formula & symmetry & functional & energy of formation [eV/atom] & experiment \\
\hline
LaMg2Ni9 & R-3m & PBEsol & -0.23 & - \\
Sr6Ni2Sn & Immm & r2SCAN & -0.16 & - \\
Co$_3$Be$_2$Si & Immm, #71 & r2SCAN & -0.43 & - \\
nichromite (NiCr$_2$O$_4$) & - & r2SCAN & -2.04 & formation enthalpy = -1375.7 kJ/mol (cubic, 298 K) \\
Sr$_2$CuO$_2$F$_2$ & I4/mmm, #139 & HSE06 & -2.75 & - \\
MnU$_2$O$_2$Te$_2$ & P$\bar{4}$m2, #115 & r2SCAN & -2.08 & - \\
LuBC & Cmcm, #63 & r2SCAN & -0.61 & - \\
Ba$_4$Sr$_8$Au$_3$ & P$\bar{3}$m1, #164 & r2SCAN & -0.33 & - \\
CsAu$_3$Tl$_2$As$_2$ & R$\bar{3}$m, #166 & r²SCAN+rVV10 & -0.23 & - \\
BaTaN2 & P4/nmm & r2SCAN & -1.18 & - \\
TlAuF$_6$ & R$\bar{3}$m, #166 & HSE06 & -1.24 & - \\
Ni$_3$In$_4$Ga & R$\bar{3}$m, #166 & r2SCAN & -0.23 & - \\
Ba3PbS & R-3 & PBE & -1.02 & - \\
NaBaGdTe$_3$ & Cmcm, #63 & PBE & -1.39 & - \\
LiAg$_2$Te & Cmcm, #63 & r²SCAN+rVV10 & -0.35 & - \\
Hg$_2$AlF$_4$ & I4/mmm, #139 & PBE & -2.27 & - \\
KNiO$_2$ & C2/c, #15 & r2SCAN & -1.32 & - \\
Mo$_9$P & P4/m, #83 & PBE & -0.01 & - \\
L10 FePd & P4/mmm, #123 & PBE & -0.06 & - \\
AgPb$_2$BS$_4$ & I$\bar{4}$2m, #121 & r²SCAN+rVV10 & -0.40 & - \\
Zr$_3$Cu$_4$Si$_6$ & I4/mmm, #139 & PBE & -0.53 & - \\
NdNbB2S & P3m1 & PBE & -0.88 & - \\
CeNiCu & Pnma, #62 & r2SCAN & -0.22 & - \\
ordered Rb$_{0.2}$K$_{0.8}$Cl & Pmmm, #47 & r²SCAN+rVV10 & -2.24 & - \\